Crystal  Space group  System  Method  Remark  Result
As2GeLa4  I-42d, #122  -  BEEF-vdW  -  density of states within about 0.4 eV of the Fermi level 0.862 states/eV per atom
Co6IrNi5  Cmmm, #65  point defect Cu_Co (next to 4 Co, 2 Ir and 6 Ni), 1 out of 18  r2SCAN  -  density of states within about 0.4 eV of the Fermi level 0.859 states/eV per atom; spin polarisation near the Fermi level -63.43 %; net spin moment of the cell 45.73 μB; largest spin moment on one atom 2.039 μB
TaWIr3Co3  Amm2  -  LDA  doubtful: the result may owe much to the strain of another method's geometry  density of states within about 0.4 eV of the Fermi level 0.777 states/eV per atom
2H-NbS2  P63/mmc, #194  -  HSE06+D3(BJ)  -  density of states within about 0.4 eV of the Fermi level 0.597 states/eV per atom
ordered Sr4.5Ca0.5Si3  C2/m, #12  neutral point defect Vac_Sr (site 1 of 3), 32-atom simulation cell  PBEsol  -  density of states within about 0.4 eV of the Fermi level 0.675 states/eV per atom
Ba2CuO3  Immm, #71  point defect N_O (next to 1 Cu), doped with 16.7% nitrogen  HSE06  -  density of states within about 0.4 eV of the Fermi level 0.187 states/eV per atom
FePd7  Fm-3m, #225  neutral point defect Fe_Pd (next to 12 Pd), 32-atom simulation cell  r2SCAN+rVV10  -  density of states within about 0.4 eV of the Fermi level 0.881 states/eV per atom; spin polarisation near the Fermi level -43.97 %; net spin moment of the cell 26.54 μB; largest spin moment on one atom 3.621 μB
A15 GeMo3  -  point defect Nb_Ge, doped with 25% niobium  r2SCAN+D3(BJ)  -  density of states within about 0.4 eV of the Fermi level 0.536 states/eV per atom
Au2HgY2Zn2  C2/m, #12  -  MS-PBEl  -  density of states within about 0.4 eV of the Fermi level 0.497 states/eV per atom
Ba2PtSi  Amm2  Rb substituting for Ba (next to 6 Ba, 3 Pt and 4 Si), 1 in 16  PBEsol  -  density of states within about 0.4 eV of the Fermi level 0.615 states/eV per atom
ordered Sn0.5Si2.5Ge2C  P3m1, #156  neutral point defect Vac_Ge (site 3 of 4), 36-atom simulation cell  GFN1-xTB (tight binding)  -  density of states within about 0.4 eV of the Fermi level 0.254 states/eV per atom
Al5CoSc  P4/mmm, #123  point defect Mn_Co, 1 out of 4  HSE06  -  density of states within about 0.4 eV of the Fermi level 0.297 states/eV per atom
ordered NbW0.5Mo1.5  Cmmm, #65  neutral point defect Nb_W, 36-atom simulation cell  OFR2  -  density of states within about 0.4 eV of the Fermi level 0.561 states/eV per atom
B4Co4Fe3Ni  Cm, #8  -  PBEsol  -  density of states within about 0.4 eV of the Fermi level 0.905 states/eV per atom; spin polarisation near the Fermi level -39.94 %; largest spin moment on one atom 1.969 μB
CaIrNi  C2/m, #12  neutral point defect Ir_Ni, 36-atom simulation cell  PBEsol  -  density of states within about 0.4 eV of the Fermi level 0.725 states/eV per atom
AgPdRh  P2/m, #10  -  BEEF-vdW  -  density of states within about 0.4 eV of the Fermi level 1.388 states/eV per atom
BBa2Ir2Sn2  C2/m, #12  point defect Ru_Ir, 1 out of 8  r2SCAN  -  density of states within about 0.4 eV of the Fermi level 0.378 states/eV per atom
Sc3Zn2In  P4/mmm  Ti substituting for Sc (8-fold site), 1 in 12  HSE06  -  density of states within about 0.4 eV of the Fermi level 0.405 states/eV per atom; spin polarisation near the Fermi level 8.11 %; largest spin moment on one atom 1.331 μB
Nb3Te4  P63/m, #176  point defect Cl_Te (6-fold site), 1 out of 16  PBEsol  -  density of states within about 0.4 eV of the Fermi level 0.382 states/eV per atom
SrCaPt8B2  P6/mmm  C substituting for B, 25% C  PBEsol  -  density of states within about 0.4 eV of the Fermi level 0.495 states/eV per atom
AlCoHf  P31m, #157  neutral point defect Vac_Co (6-fold site), 27-atom simulation cell  MS-PBEl  -  density of states within about 0.4 eV of the Fermi level 0.644 states/eV per atom
ordered Cu2GeSe0.5S0.5Te2  Cm, #8  -  r2SCAN  -  density of states within about 0.4 eV of the Fermi level 0.285 states/eV per atom; energy of mixing from Cu2GeSeTe2 and Cu2GeSTe2 in the Imm2 structure 1.318 meV/atom
Ag2Cu2O3  Fddd, #70  point defect As_O (next to 4 Cu), 1 out of 12  BEEF-vdW  -  density of states within about 0.4 eV of the Fermi level 0.306 states/eV per atom; net spin moment of the cell 0.003 μB; largest spin moment on one atom 0.000 μB
V5RuSi2  P-4m2  -  HSE06  -  density of states within about 0.4 eV of the Fermi level 0.380 states/eV per atom
S8Se2TaW4  P1, #1  -  LDA  doubtful: the average over energy may be far from the value at the Fermi level itself, and can even change the other way  density of states within about 0.4 eV of the Fermi level 0.246 states/eV per atom
B4CeNi  I4/mmm, #139  point defect Ba_Ce (21-fold site), 1 out of 4  r2SCAN  -  density of states within about 0.4 eV of the Fermi level 0.893 states/eV per atom
Ru2Si  Pnma, #62  point defect Pb_Ru (site 2 of 2), 1 out of 16  PBEsol  -  density of states within about 0.4 eV of the Fermi level 0.733 states/eV per atom
AgF2  Immm, #71  -  SCAN+rVV10  -  density of states within about 0.4 eV of the Fermi level 0.547 states/eV per atom
Al8C3N4  R-3m  Li substituting for Al (next to 1 C and 3 N), 1 in 24  optPBE-vdW  -  density of states within about 0.4 eV of the Fermi level 0.145 states/eV per atom
AuNb6Ni  Pm-3, #200  neutral point defect Ni_Nb, 32-atom simulation cell  r2SCAN  -  density of states within about 0.4 eV of the Fermi level 1.067 states/eV per atom
γ-Nb4N3  I4/mmm  Sc substituting for Nb (4-fold site), 1 in 20  PBEsol  -  density of states within about 0.4 eV of the Fermi level 0.429 states/eV per atom
CHf3N2Nb  Imm2, #44  neutral point defect Vac_Hf (site 2 of 3), 35-atom simulation cell  BLYP  -  density of states within about 0.4 eV of the Fermi level 0.451 states/eV per atom